Calculated properties

A surface Al atom (bonded to 5 O; 1.5 Å below the adsorbate-free surface's top heavy atom) beside reacted SiMe3(OMe) (split into C3H9OSi (on Al and O) and CH3 (on Al)) on Al2O3(0001) (α phase, clean surface) (coverage 0.73 per nm²) was studied in HSE06 ΔSCF on r2SCAN+rVV10 geometries (remark: its lab check passed, but had no case like this; other products may be lower), where its core-level Al 2p3/2 binding-energy shift (relative to the substrate's own line) equals 0.24 eV.
Within LDA, a CuInP2S6-type monolayer of CuInP2S6 (at -1% biaxial strain, relaxed from a polar start, dipole pointing up) (remark: not checked against measurements) is found to have a valence band maximum relative to the vacuum above of -5.899 eV and a conduction band minimum relative to the vacuum above of -4.109 eV.
Al(N(CH3)2)2Cl adsorbed on Al/Co-terminated CoAl(110) was studied in detailed balance with unit sticking on r2SCAN+rVV10//rev-vdW-DF2 (remark: the same calculation in rev-vdW-DF2 missed its lab check on binding energies; the slab's lower magnetic state isn't used), where its log10 of the desorption rate constant in s⁻¹ (200 °C) equals -8.3, its log10 of the desorption rate constant in s⁻¹ (300 °C) equals -3.4 and its log10 of the desorption rate constant in s⁻¹ (400 °C) equals -0.1.
the transition state of the gas-phase ligand exchange Mo(CH2CHCH2)Cp(CO)2 + Zn(C2H5)2 → Mo(C2H5)Cp(CO)2 + Zn(CH2CHCH2)(C2H5) (singlet path, step 2 of 2) was studied in ωB97X-D3(BJ), where its magnitude of the imaginary frequency equals 119 cm-1 and its total Hirshfeld charge on the first reactant's atoms equals 0.02 e.
Within PBEsol ΔSCF on r2SCAN+rVV10 geometries, a surface Rh atom (bonded to 9 Rh, and to O of the adsorbate; 0.1 Å above the adsorbate-free surface's top heavy atom; one of 3 alike) beside intact adsorbed Si(OEt)4 on Rh(111) (clean surface) (coverage 1.01 per nm²) (remark: its lab check passed, but had no case like this) is found to have a core-level Rh 3d5/2 binding energy (from the Fermi level, calibrated to one measured line) of 306.88 eV and a core-level Rh 3d5/2 binding-energy shift (relative to the substrate's own line) of -0.33 eV.
Co at the Sn position in rutile SnO2 was studied in r²SCAN (remark: this charge state isn't settled), where its distance from the Co atom to its nearest neighbour, O (charge -1) equals 2.00 Å and its displacement of the Co atom from the lattice site (charge -1) equals 0.00 Å.
Within B3LYP-D4/C-PCM, the second transition state in the aqueous cleavage of the Ge-Ge bond of Ge(GeH3)(OH)2-GeH3 (a cluster model of germanium) by HF2⁻ with NH4⁺ (3 further explicit waters, etchant at 1 mol/L, its parts already together, direct path with no adduct; at this point: H transfer) is found to have a Ge-Ge distance (bond to the leaving group) of 4.225 Å and a magnitude of the imaginary frequency of 1004 cm-1.
Within r2SCAN on r2SCAN+rVV10 geometries, an F atom (in F5W; bonded to W; F-W 1.92 Å) of the adsorbed product of the step N-H* + WF6 → N-WF5* + HF on β-Si3N4(0001) surface with 6.0 NH2 and 6.0 NH groups per nm² (coverage 0.67 per nm²) (remark: the product may have lower forms; less sure, as electrons probably drifted into a level that the hole pulls down) is found to have a Bader charge of F (with the core hole, counting its charge) of 0.04 e and an adsorbate's gain of Bader electrons with the core hole (which overstates the charge transfer) of 0.36.
Within CCSD(T)//ωB97X-D3(BJ), the electron-induced loss of a singly charged iodine cation from gas-phase NI2 leaving neutral NI and 2 free electrons (remark: not checked against measurements) is found to have a thermochemical threshold energy at 0 K of 11.50 eV.
Within HISS, a hole-induced peroxide defect (self-trapped holes, net charge +2) in underdense amorphous InGaZnO4 (4.75 g/cm³) (on atoms within a few Å of an O site at the top of the valence band, originally bonded to Zn at 1.85 Å, Zn at 1.91 Å, In at 2.08 Å) (remark: a learned potential made the glass; not checked against measurements, and a related check on crystals missed; one site in one model; includes a lasting rearrangement of the glass) is found to have a transition level below conduction band (+2/0) of 2.48 eV and a transition level above valence band (+2/0) of 1.12 eV.
an unsupported 6-cation-layer (101) slab cleaved from ferroelectric o-HfO2 (Pca21) (polar axis c, with 1 × (OH⁻ added on the positive face and H⁺ added on the negative face) per 36 Å² cell) was studied in r2SCAN+rVV10 (remark: not checked against measurements), where its effective coordination number in cation layer 1 (counted from the polarization's positive face) equals 5.3, its effective coordination number in cation layer 2 (counted from the polarization's positive face) equals 6.8, its effective coordination number in cation layer 3 (counted from the polarization's positive face) equals 6.8, its effective coordination number in cation layer 4 (counted from the polarization's positive face) equals 6.7, its effective coordination number in cation layer 5 (counted from the polarization's positive face) equals 6.4 and its effective coordination number in cation layer 6 (counted from the polarization's positive face) equals 5.1.
Ni on Y's site in cubic Y2O3 (space group Ia-3) (in its lowest form at each charge) was studied in HSEsol (remark: not checked against measurements), where its transition level above valence band (0/-1) equals 1.58 eV, its pressure coefficient of the transition level's height above the valence band (0/-1) equals 40 meV/GPa and its pressure coefficient of the transition level's depth below the conduction band (0/-1) equals -13 meV/GPa.